Simulation summary

Y-Ir compound Y5Ir3 (P63/mcm, hexagonal), (0001) surface plane, top layer 2 Y, then Y3Ir3 by r²SCAN → work function Φ 2.62 eV
copper technetium chloride Cu2TcCl6 (R-3, rhombohedral) by r²SCAN+rVV10 → energy cost of exfoliation per unit area (ΔE_exf) 18.4 meV/Å^2, exfoliation energy E_exf 68 meV per atom, ionisation energy of the monolayer 6.16 eV, electron affinity of the monolayer 5.31 eV
cubic AlAs, Al-on-As antisite defect (AlAs) by r²SCAN with HSE06 band edges → transition level ε(2+/1+) measured from the VBM 0.20 eV, transition level ε(2+/1+) measured down from the CBM 1.90 eV, transition level ε(1+/0) measured from the VBM 0.71 eV, transition level ε(1+/0) measured down from the CBM 1.38 eV, transition level ε(0/1-) measured from the VBM 1.07 eV, transition level ε(0/1-) measured down from the CBM 1.02 eV
monoclinic ZrO2, Zr-vacancy-assisted migration of Zr-site Si, net charge -4 by r²SCAN → (0 1 -1) in-plane migration barrier 4.53 eV, energy of the highest-lying transition state in which the impurity atom moves 4.19 eV, migration barrier ΔEm in all three dimensions (upper limit) 4.65 eV
MgCdSn2As4 (I-4), Al on Mg's site by HSE06 (remark: further charges may be stable) → transition level ε(1+/0) measured from the VBM 0.84 eV, transition level ε(1+/0) measured down from the CBM 0.00 eV
Bi2(SO4)3 (C2/c), (20-1) surface, ending in O over O and 2 O by r²SCAN → surface energy 0.28 J/m2
strontium zirconium oxide Sr2ZrO4 (Pbam, orthorhombic), Zr-on-Sr antisite defect (ZrSr) by DD-RSH-CAM (remark: further charges may be stable) → transition level ε(2+/1+) measured from the VBM 5.73 eV, transition level ε(2+/1+) measured down from the CBM 0.82 eV, transition level ε(1+/0) measured from the VBM 5.87 eV, transition level ε(1+/0) measured down from the CBM 0.68 eV
calcium iron silicide CaFe2Si2 (I4/mmm, tetragonal), (001) surface plane, top layer Ca, then Si by r²SCAN → work function Φ 2.66 eV